Computed values

DFT-r2SCAN gives the (110) surface of Co3Zn in P4/mmm (5.3 Å film) a surface energy of 2.08 J/m2.
BEEF-vdW predicts that a neutral C interstitial in Pd2AuAgSn4 in P-3m1 (32-atom cell, from the pure elements) (remark: doubtful: it includes the strain energy of another functional's geometry) has a defect formation energy of 3.85 eV.
rev-vdW-DF2 predicts that an isolated sheet of tetragonal Pd5SnTe2 in I4/mmm (2L) has a density of states within about 0.2 eV of the Fermi level of 0.402 states/eV per atom.
DFT-r2SCAN predicts that neutral V_N (site 1 of 8) in trigonal ordered In0.875Al0.125N in P3m1 (48-site supercell) (remark: doubtful: the moment doesn't fit the electron count, so bands are partly filled on this k-mesh) has a net spin moment of the cell of 0.751 μB and a largest spin moment on one atom of 0.068 μB.
DFT (LDA) gives the (110) surface of SrCa2Au in P4mm (8.0 Å film) (remark: doubtful: it includes the strain energy of another functional's geometry) a surface energy of 0.74 J/m2.
DFT-HSE06 predicts that Sc2Hf2BiAs in Imma has a density of states within about 0.4 eV of the Fermi level of 0.565 states/eV per atom.
r2SCAN+rVV10 gives an isolated sheet of rhombohedral CoO8Cl2 in R-3 (2L) a net moment of 0.27 μB/atom.
rVV10 predicts that a neutral Li interstitial in Ag2TcI6 in R-3 (36-atom cell) has a density of states within about 0.4 eV of the Fermi level of 0.811 states/eV per atom.
DFT-r2SCAN gives tetragonal Y3Si2 in P4/mbm a density of states within about 0.4 eV of the Fermi level of 0.762 states/eV per atom.
DFT-PBEsol gives Te_I in triclinic NbSe2IBr in P-1 (1/6 substitution) (remark: doubtful: it includes the strain energy of another functional's geometry) a substitution energy of 1.23 eV.
vdW-DF3-opt1 gives orthorhombic BaZnOS (100) in Pca21 (slab thickness = 15.6 Å) an ionization energy of 4.48 eV.
MACE-MPA-0 (machine-learned potential) gives hexagonal Nb4InC2Bi in P-6m2 a shear modulus (Hill average) of 62.27 GPa, a Young's modulus (Hill average) of 164.1 GPa, an elastic constant C11 of 233.9 GPa, an elastic constant C12 of 101.9 GPa, an elastic constant C13 of 106.9 GPa and an elastic constant C33 of 249.0 GPa.